{"formula": "AbA-BcB-CaC-AbA-BcB-CaC stacked 6-layer WS2", "case": "sites labeled bottom to top, uppercase for anions and lowercase for cations", "xc": "HSE06 on r²SCAN+rVV10 geometries", "remark": "not checked against measurements", "fraction of the VBM probability density in layer 6 from the bottom [%]": 13, "CB edge position (K point) vs. top vacuum level [eV]": -4.043, "layer-projected weight of the conduction band minimum (CBM) on layer 1 from the bottom [%]": 100, "layer-projected weight of the conduction band minimum (CBM) on layer 2 from the bottom [%]": 0.00, "layer-projected weight of the conduction band minimum (CBM) on layer 3 from the bottom [%]": 0.00, "layer-projected weight of the conduction band minimum (CBM) on layer 4 from the bottom [%]": 0.00}
{"formula": "7-layer-thick MoSe2 film stacked AbA-BcB-CaC-AbA-BcB-CaC-AbA", "case": "sites labeled bottom to top, uppercase for anions and lowercase for cations", "xc": "HSE06 on r²SCAN+rVV10 geometries", "remark": "not checked against measurements", "fraction of the VBM probability density in layer 6 from the bottom [%]": 44, "fraction of the VBM probability density in layer 7 from the bottom [%]": 15, "EC − E_vac,top at 0.56 of the Γ→K path [eV]": -4.122, "layer-projected weight of the conduction band minimum (CBM) on layer 1 from the bottom [%]": 22, "layer-projected weight of the conduction band minimum (CBM) on layer 2 from the bottom [%]": 38, "layer-projected weight of the conduction band minimum (CBM) on layer 3 from the bottom [%]": 26}
{"formula": "8-layer stack of H-MoTe2 in AbA BcB CaC AbA BcB CaC AbA BcB stacking", "case": "sites labeled bottom to top, uppercase for anions and lowercase for cations", "xc": "HSE06 on r²SCAN+rVV10 geometries", "remark": "not checked against measurements", "fraction of the VBM probability density in layer 6 from the bottom [%]": 0.00, "fraction of the VBM probability density in layer 7 from the bottom [%]": 1, "fraction of the VBM probability density in layer 8 from the bottom [%]": 99, "EC − E_vac,top at 0.60 of the Γ→K path [eV]": -4.088, "layer-projected weight of the conduction band minimum (CBM) on layer 1 from the bottom [%]": 27, "layer-projected weight of the conduction band minimum (CBM) on layer 2 from the bottom [%]": 40}